First-principles data

Within r2SCAN, the (110) facet of barium strontium silicide BaSrSi (F-43m) (13.6 Å thick) is found to have a mean distance to the nearest neighbour of 3.291 Å, a distance between the film's outermost nuclei of 11.34 Å and a shortest distance between two atoms of 3.151 Å.

Within r2SCAN, the (101) surface of TaRu3Ge2 (P4/mmm) (11.4 Å film) is found to have a mean distance to the nearest neighbour of 2.540 Å, a distance between the film's outermost nuclei of 10.68 Å and a shortest distance between two atoms of 2.434 Å.

Within HSE06, the (010) surface of InAl3P2As2 (Cm) (6.0 Å film) is found to have a mean distance to the nearest neighbour of 2.385 Å, a distance between the film's outermost nuclei of 4.487 Å and a shortest distance between two atoms of 2.315 Å.

Within r2SCAN, the (010) facet of V-Rh compound V4Rh (C2/m) (4.1 Å thick) is found to have a mean distance to the nearest neighbour of 2.307 Å, a distance between the film's outermost nuclei of 1.959 Å and a shortest distance between two atoms of 2.269 Å.

The (10-11) facet of yttrium iron silicide YFe6Si6 (P6/mmm) (11.1 Å thick) was studied in r2SCAN, where its mean distance to the nearest neighbour equals 2.439 Å, its distance between the film's outermost nuclei equals 10.21 Å and its shortest distance between two atoms equals 2.368 Å.

The (110) surface of La2AgCu (Pmc21) (11.0 Å film) was studied in r2SCAN, where its mean distance to the nearest neighbour equals 2.930 Å, its distance between the film's outermost nuclei equals 10.23 Å and its shortest distance between two atoms equals 2.664 Å.

Within PBEsol, the (110) facet of V-Ir-Al compound VIrAl2 (Fm-3m) (4.3 Å thick) is found to have a mean distance to the nearest neighbour of 2.599 Å, a distance between the film's outermost nuclei of 2.857 Å and a shortest distance between two atoms of 2.598 Å.

Within r2SCAN, the (010) surface of ScSbTe3 (Pnma) (8.4 Å film) is found to have a mean distance to the nearest neighbour of 2.795 Å, a distance between the film's outermost nuclei of 9.134 Å and a shortest distance between two atoms of 2.765 Å.

The (100) facet of Mg-Ag-Al compound Mg6AgAl (I4/mmm) (6.7 Å thick) was studied in r2SCAN, where its mean distance to the nearest neighbour equals 2.864 Å, its distance between the film's outermost nuclei equals 4.935 Å and its shortest distance between two atoms equals 2.735 Å.

Within r2SCAN+rVV10, a sheet of PbAt2 (P63mc) (1 layer) is found to have a mean distance to the nearest neighbour of 3.313 Å, a height between the outermost atoms of 3.948 Å and a lattice constant a of 4.608 Å.

InAl2PSb2(11-20) surface (P3m1) (6.4 Å thick) was studied in HSE06, where its mean distance to the nearest neighbour equals 2.552 Å, its distance between the film's outermost nuclei equals 5.244 Å and its shortest distance between two atoms equals 2.360 Å.

The (010) surface of TaMoSi (Ima2) (6.0 Å film) was studied in r2SCAN, where its mean distance to the nearest neighbour equals 2.477 Å, its distance between the film's outermost nuclei equals 4.490 Å and its shortest distance between two atoms equals 2.445 Å.

The (10-10) surface of Al3PAs2 (P63mc) (6.9 Å film) was studied in HSE06, where its mean distance to the nearest neighbour equals 2.365 Å, its distance between the film's outermost nuclei equals 5.146 Å and its shortest distance between two atoms equals 2.257 Å.

The (001) facet of yttrium tantalum carbide Y2Ta2C3 (C2/m) (16.3 Å thick) was studied in r2SCAN, where its mean distance to the nearest neighbour equals 2.212 Å, its distance between the film's outermost nuclei equals 14.36 Å and its shortest distance between two atoms equals 2.008 Å.

An atomically thin sheet of niobium tungsten molybdenum sulfide NbW2MoS8 (Pm) (2 monolayers) was studied in r2SCAN+D3(BJ), where its mean distance to the nearest neighbour equals 2.407 Å, its height between the outermost atoms equals 9.201 Å and its mean spacing of the layers equals 6.060 Å.

Within PBEsol, the (110) facet of Nb-Ru-Fe compound NbRu2Fe (P4/mmm) (11.0 Å thick) is found to have a mean distance to the nearest neighbour of 2.569 Å, a distance between the film's outermost nuclei of 8.890 Å and a shortest distance between two atoms of 2.492 Å.

Within PBEsol, a (100)-oriented film of terbium iridium germanide TbIr2Ge2 (thickness ≈ 8 Å, Pt substituted for the outermost Ir) is found to have a mean distance to the nearest neighbour of 2.548 Å, a height between the outermost atoms of 6.717 Å and a distance from a replaced site to the nearest atom of the rest of the film of 2.510 Å.

Within r2SCAN, the (110) facet of Ta-Pt-Cu-Zn compound TaPtCuZn (F-43m) (4.3 Å thick) is found to have a mean distance to the nearest neighbour of 2.600 Å, a distance between the film's outermost nuclei of 2.758 Å and a shortest distance between two atoms of 2.555 Å.

Within r2SCAN, the (101) facet of Zr-Ni-Ga compound Zr4NiGa (P4/mcc) (8.2 Å thick) is found to have a mean distance to the nearest neighbour of 2.669 Å, a distance between the film's outermost nuclei of 6.778 Å and a shortest distance between two atoms of 2.516 Å.

The (100) facet of hafnium titanium niobium nitride Hf2TiNbN4 (I-4m2) (8.8 Å thick) was studied in r2SCAN, where its mean distance to the nearest neighbour equals 2.162 Å, its distance between the film's outermost nuclei equals 7.070 Å and its shortest distance between two atoms equals 2.106 Å.

Within HSE06, the (110) facet of lutetium tantalum oxide LuTaO4 (C2/m) (11.3 Å thick) is found to have a mean distance to the nearest neighbour of 1.938 Å, a distance between the film's outermost nuclei of 10.34 Å and a shortest distance between two atoms of 1.822 Å.

The (001) facet of Co-Cu compound Co6Cu (C2/m) (22.0 Å thick) was studied in PBEsol, where its mean distance to the nearest neighbour equals 2.407 Å, its distance between the film's outermost nuclei equals 20.69 Å and its shortest distance between two atoms equals 2.341 Å.

Within PBEsol, a (001) film of TiPtAu (about 8 Å thick (on the ordered crystal's own axes), with Cu for the outermost Au) is found to have a mean distance to the nearest neighbour of 2.579 Å, a height between the outermost atoms of 6.691 Å and a distance from a replaced site to the nearest atom of the rest of the film of 2.550 Å.

Within r2SCAN, the (100) surface of B3N2P (I-4m2) (4.2 Å film) is found to have a mean distance to the nearest neighbour of 1.595 Å, a distance between the film's outermost nuclei of 3.568 Å and a shortest distance between two atoms of 1.484 Å.

The (101) facet of Mg-Au-In compound Mg3Au2In (P4/mmm) (9.5 Å thick) was studied in r2SCAN, where its mean distance to the nearest neighbour equals 2.791 Å, its distance between the film's outermost nuclei equals 7.957 Å and its shortest distance between two atoms equals 2.681 Å.

The (11-20) surface of Cd2ZnSe3 (P3m1) (4.2 Å film) was studied in HSE06, where its mean distance to the nearest neighbour equals 2.483 Å, its distance between the film's outermost nuclei equals 2.667 Å and its shortest distance between two atoms equals 2.383 Å.

Within r2SCAN, Cd2OSe(100) surface (Pnma) (9.0 Å thick) is found to have a mean distance to the nearest neighbour of 2.277 Å, a distance between the film's outermost nuclei of 7.060 Å and a shortest distance between two atoms of 2.072 Å.

Within r2SCAN, the (110) facet of Mg-Zr-Ti compound MgZr3Ti2 (P4/mmm) (4.3 Å thick) is found to have a mean distance to the nearest neighbour of 2.814 Å, a distance between the film's outermost nuclei of 2.079 Å and a shortest distance between two atoms of 2.726 Å.

Within r2SCAN, the (110) surface of MgHfZrZn (P4mm) (10.9 Å film) is found to have a mean distance to the nearest neighbour of 2.871 Å, a distance between the film's outermost nuclei of 8.911 Å and a shortest distance between two atoms of 2.767 Å.

Within r2SCAN, the (10-10) surface of MgYRh (P-62m) (12.5 Å film) is found to have a mean distance to the nearest neighbour of 2.742 Å, a distance between the film's outermost nuclei of 11.20 Å and a shortest distance between two atoms of 2.625 Å.

Within r2SCAN, the (100) facet of Re-Ru compound Re3Ru (Imm2) (6.8 Å thick) is found to have a mean distance to the nearest neighbour of 2.570 Å, a distance between the film's outermost nuclei of 5.320 Å and a shortest distance between two atoms of 2.536 Å.

Within r2SCAN, the (11-20) facet of potassium lithium rhodium fluoride KLiRhF6 (P312) (10.5 Å thick) is found to have a mean distance to the nearest neighbour of 1.948 Å, a distance between the film's outermost nuclei of 9.652 Å and a shortest distance between two atoms of 1.714 Å.